Calculated properties

Within HSE06 on r²SCAN geometries, a Zn atom (bonded to 4 O; 3.63 Å from the defect) at an O vacancy holding one H (charge -1; as H on metal; the missing O was bonded to 4 Zn; nearest metals Zn at 1.6 Å, Zn at 1.7 Å, Zn at 1.7 Å, Zn at 2.2 Å and Zn at 3.5 Å) in amorphous gallium-zinc oxide (1:5 Ga:Zn) (remark: such values missed their lab check; a learned potential made the glass; metals trap two of the electrons, and in HSE06 such forms are almost never as stable as charge +1) is found to have a ⁶⁷Zn NQCC (C_Q) of 27.1 MHz. Within DFT (r2SCAN), a Zn atom (neighbours O at 1.95, 1.98 and 2.02 Å; H at 1.75 Å; nearest metal Zn at 3.11 Å; 1.75 Å from the defect) at interstitial H (charge -1; as H on metal; nearest metals Zn at 1.7 Å, In at 1.9 Å, Zn at 2.9 Å, Zn at 3.4 Å and Ga at 3.5 Å) in amorphous In-Ga-Zn oxide (In:Ga:Zn = 2:1:3) (remark: such values missed their lab check; a learned potential made the glass; usually not the lowest form at this charge; includes a lasting rearrangement of the glass) is found to have a ⁶⁷Zn NQCC (C_Q) of 14.3 MHz and a quadrupolar asymmetry of 0.74. Within HSE06 on r²SCAN geometries, a Zn atom (neighbours O at 1.93, 1.97, 2.06 and 2.09 Å; nearest metal Zn at 3.01 Å; 2.94 Å from the defect) at an O vacancy (charge +2; the missing O was bonded to 4 Zn; nearest metals Zn at 1.5 Å, Zn at 1.9 Å, Zn at 2.8 Å, Zn at 2.9 Å and Zn at 3.0 Å) in amorphous indium-zinc oxide (1:3 In:Zn) (remark: such values missed their lab check; a learned potential made the glass; includes a lasting rearrangement of the glass) is found to have a ⁶⁷Zn NQCC (C_Q) of 22.0 MHz and a quadrupolar asymmetry of 0.65. Within r²SCAN with semicore states, a Zn atom (bonded to 4 O at 1.97 to 2.09 Å) in amorphous indium-zinc oxide (2:1 In:Zn) (pristine structure from quench run 3) (remark: such values missed their lab check; a learned potential made the glass; the sign means little, as η is near 1) is found to have a ⁶⁷Zn NQCC (C_Q) of 22.3 MHz. Within LAK on r²SCAN geometries, a Zn atom (bonded to 4 O; 3.61 Å from the defect) at an O vacancy holding one H (charge +1; as H on metal; the missing O was bonded to 1 In and 3 Zn; nearest metals Zn at 2.0 Å, Zn at 2.2 Å, In at 2.6 Å, Zn at 2.7 Å and Zn at 3.2 Å) in amorphous In-Zn oxide (In:Zn = 1:5) (remark: such values missed their lab check; a learned potential made the glass) is found to have a ⁶⁷Zn NQCC (C_Q) of -12.4 MHz. A Zn atom (bonded to 4 O; 3.83 Å from the defect) at an O vacancy (charge +2; the missing O was bonded to 3 In and 1 Zn; nearest metals In at 2.2 Å, Zn at 2.2 Å, In at 2.5 Å, In at 2.5 Å and Zn at 3.2 Å) in amorphous indium-zinc oxide (1:2 In:Zn) was studied in LAK on r²SCAN geometries (remark: such values missed their lab check; a learned potential made the glass; includes a lasting rearrangement of the glass), where its ⁶⁷Zn NQCC (C_Q) equals 21.2 MHz. A Zn atom (neighbours O at 1.92, 2.00 and 2.45 Å; H at 1.61 Å; nearest metal Zn at 2.75 Å; 1.61 Å from the defect) at an O vacancy with one H 2.5 Å away (charge -1; as H on metal; the missing O was bonded to 1 Ga and 2 Zn; the metals nearest to the vacant site are Zn at 1.3 Å, Ga at 1.7 Å, Ga at 2.8 Å, Zn at 2.9 Å and Zn at 3.4 Å) in a-In–Ga–Zn–O with cation ratio In:Ga:Zn = 1:3:6 was studied in HSE06 on r²SCAN geometries (remark: such values missed their lab check; a learned potential made the glass; metals trap two of the electrons, and in HSE06 such forms are almost never as stable as charge +1), where its ⁶⁷Zn NQCC (C_Q) equals 34.6 MHz and its quadrupolar asymmetry equals 0.61.